compound & space group & method & result & expt. \\
\hline
orthorhombic cesium nickel platinum selenide (Cs$_2$Ni$_2$PtSe$_4$) & Fmmm & r2SCAN+rVV10 shifted to the HSE06 gap & index of refraction along a at a wavelength of 589 nm 3.06; refractive index n$_b$ at 589 nm 3.10; refractive index along the c axis at 589 nm 3.66 & - \\
RbP2IO8 & C2/m & r2SCAN shifted to the HSE06 gap + spin-orbit coupling & n(589 nm) at 31° from the a axis 1.90; refractive index n$_b$ at 589 nm 2.02; n(589 nm) at 25° from c 2.04 & - \\
orthorhombic Ag$_5$SiO$_4$ & Pnnm & r2SCAN shifted to the HSE06 gap & index of refraction along a at a wavelength of 589 nm 3.41; refractive index n$_b$ at 589 nm 2.85; refractive index along the c axis at 589 nm 2.83 & - \\
orthorhombic Ag$_2$PSe$_3$ & P2$_1$2$_1$2$_1$ & r2SCAN shifted to the HSE06 gap & index of refraction along a at a wavelength of 589 nm 3.44; refractive index n$_b$ at 589 nm 3.46; refractive index along the c axis at 589 nm 3.19 & - \\
orthorhombic rubidium carbide (Rb$_2$C$_2$) & Pnma & r2SCAN shifted to the HSE06 gap & index of refraction along a at a wavelength of 589 nm 1.78; refractive index n$_b$ at 589 nm 1.63; refractive index along the c axis at 589 nm 1.67 & - \\
triclinic C$_5$H$_7$CdCl$_2$N$_3$O$_3$ & P$\bar{1}$ & r2SCAN+rVV10 shifted to the HSE06 gap & n(589 nm) at 33° from the a axis 1.62; n(589 nm) at 35° from c 1.90; n(589 nm) at 56° from c 2.06 & - \\
LaMgGeF & P4/nmm & r2SCAN shifted to the HSE06 gap & index of refraction at 589 nm for light polarized perpendicular to the c-axis 3.04; refractive index along the c axis at 589 nm 5.08 & - \\
rhombohedral CuCmO$_2$ & R$\bar{3}$m & r2SCAN shifted to the HSE06 gap & index of refraction at 589 nm for light polarized perpendicular to the c-axis 2.26; refractive index along the c axis at 589 nm 2.11 & - \\
SiPBr & Pmn21 & r2SCAN+rVV10 shifted to the HSE06 gap & index of refraction along a at a wavelength of 589 nm 2.64; refractive index n$_b$ at 589 nm 2.49; refractive index along the c axis at 589 nm 2.58 & - \\
RbSr2PuO5 & Immm & r2SCAN shifted to the HSE06 gap & index of refraction along a at a wavelength of 589 nm 1.88; refractive index n$_b$ at 589 nm 1.89; refractive index along the c axis at 589 nm 1.98 & - \\
monoclinic rubidium strontium cerium oxide (Rb$_2$SrCeO$_4$) & P2/m & r2SCAN shifted to the HSE06 gap & n(589 nm) at 40° from c 1.80; refractive index n$_b$ at 589 nm 1.88; n(589 nm) at 22° from the a axis 1.94 & - \\
Rb3VTe2Se2 & Fmm2 & r2SCAN+rVV10 shifted to the HSE06 gap & index of refraction along a at a wavelength of 589 nm 2.84; refractive index n$_b$ at 589 nm 3.02; refractive index along the c axis at 589 nm 3.15 & - \\
monoclinic potassium scandium zirconium telluride (K$_2$Sc$_2$ZrTe$_6$) & C2/m & r2SCAN shifted to the HSE06 gap + spin-orbit coupling & refractive index at 589 nm normal to the ab plane 2.96; refractive index n$_b$ at 589 nm 3.53; index of refraction along a at a wavelength of 589 nm 3.54 & - \\
MnAlCl5 & C2/c & r2SCAN+U+rVV10 shifted to the HSE06 gap & n(589 nm) nearly ⊥ bc 1.72; refractive index n$_b$ at 589 nm 1.73; n(589 nm) at 9° from c 1.76 & MnAlCl5 (phase not stated): refractive index = 1.73 (single crystal, at 589 nm, least principal value) \\
trigonal rubidium lanthanum magnesium bromide (RbLaMgBr$_6$) & P$\bar{3}$1c & r2SCAN+rVV10 shifted to the HSE06 gap & index of refraction at 589 nm for light polarized perpendicular to the c-axis 1.77; refractive index along the c axis at 589 nm 1.73 & - \\
BaCoPuO5 & C2/c & r2SCAN+U shifted to the HSE06 gap & refractive index n$_b$ at 589 nm 2.43; n(589 nm) nearly ⊥ bc 2.46; n(589 nm) at 4° from c 2.78 & - \\
orthorhombic magnesium cobalt iron oxide (Mg$_{14}$CoFeO$_{16}$) & Pmmm & r2SCAN+U shifted to the HSE06 gap & index of refraction along a at a wavelength of 589 nm 1.78; refractive index n$_b$ at 589 nm 1.78; refractive index along the c axis at 589 nm 1.76 & - \\
C6H6N2O4S & P21 & r2SCAN+rVV10 shifted to the HSE06 gap & n(589 nm) at 28° from c 1.53; refractive index n$_b$ at 589 nm 1.94; n(589 nm) at 47° from the a axis 1.96 & - \\
monoclinic C$_6$H$_4$ClIO & P2$_1$/c & r2SCAN+rVV10 shifted to the HSE06 gap & refractive index n$_b$ at 589 nm 1.74; n(589 nm) at 35° from the a axis 1.89; n(589 nm) at 17° from c 2.09 & - \\
Li₄CrSiO₆ & C2, no. 5 & r2SCAN+U shifted to the HSE06 gap & refractive index along the c axis at 589 nm 1.89; refractive index n$_b$ at 589 nm 2.11; refractive index at 589 nm normal to the bc plane 2.16 & - \\
orthorhombic Mg(OH)F & Pnma & r2SCAN shifted to the HSE06 gap & index of refraction along a at a wavelength of 589 nm 1.47; refractive index n$_b$ at 589 nm 1.47; refractive index along the c axis at 589 nm 1.49 & - \\
RbBaUO4 & I4mm & r2SCAN+U shifted to the HSE06 gap & index of refraction at 589 nm for light polarized perpendicular to the c-axis 1.90; refractive index along the c axis at 589 nm 1.99 & - \\
triclinic HgSb$_2$F$_{12}$ & P$\bar{1}$ & r2SCAN+rVV10 shifted to the HSE06 gap & n(589 nm) at 44° from c 1.53; n(589 nm) at 39° from the b axis 1.53; n(589 nm) at 45° from the a axis 1.54 & - \\
orthorhombic potassium cobalt fluoride (KCoF$_4$) & Cmcm & r2SCAN+U shifted to the HSE06 gap & index of refraction along a at a wavelength of 589 nm 1.52; refractive index n$_b$ at 589 nm 1.61; refractive index along the c axis at 589 nm 1.52 & - \\
orthorhombic strontium copper oxide (SrCu$_2$O$_3$) & Cmmm & r2SCAN shifted to the HSE06 gap & index of refraction along a at a wavelength of 589 nm 3.19; refractive index n$_b$ at 589 nm 2.42; refractive index along the c axis at 589 nm 1.86 & - \\
KAgUS₃ & Cmcm, no. 63 & r2SCAN+rVV10 shifted to the HSE06 gap & index of refraction along a at a wavelength of 589 nm 2.62; refractive index n$_b$ at 589 nm 2.21; refractive index along the c axis at 589 nm 2.67 & - \\
monoclinic ZnC$_2$O$_4$N$_4$H$_6$ & Pc & r2SCAN+rVV10 shifted to the HSE06 gap & n(589 nm) at 22° from the a axis 1.60; refractive index n$_b$ at 589 nm 1.68; n(589 nm) at 40° from c 1.76 & - \\
monoclinic cesium gallium selenide (Cs$_3$GaSe$_3$) & P2$_1$/c & r2SCAN+rVV10 shifted to the HSE06 gap & refractive index n$_b$ at 589 nm 2.13; n(589 nm) nearly ⊥ bc 2.15; n(589 nm) at 3° from c 2.18 & - \\
triclinic zinc vanadium fluoride (ZnVF$_6$) & P$\bar{1}$ & r2SCAN+U shifted to the HSE06 gap & n(589 nm) at 56° from the b axis 1.62; n(589 nm) at 20° from the a axis 1.65; n(589 nm) at 58° from c 1.65 & - \\
rhombohedral ZnCN$_2$ & R$\bar{3}$m & r2SCAN shifted to the HSE06 gap & index of refraction at 589 nm for light polarized perpendicular to the c-axis 1.82; refractive index along the c axis at 589 nm 2.71 & - \\
monoclinic C$_4$H$_{12}$N$_6$ & P2$_1$/c & r2SCAN+rVV10 shifted to the HSE06 gap & n(589 nm) at 6° from c 1.67; refractive index n$_b$ at 589 nm 1.68; n(589 nm) nearly ⊥ bc 1.69 & - \\
monoclinic gadolinium silver chloride (GdAg$_3$Cl$_6$) & C2 & r2SCAN+rVV10 shifted to the HSE06 gap & n(589 nm) at 32° from c 1.92; refractive index n$_b$ at 589 nm 1.94; n(589 nm) at 12° from the a axis 1.94 & - \\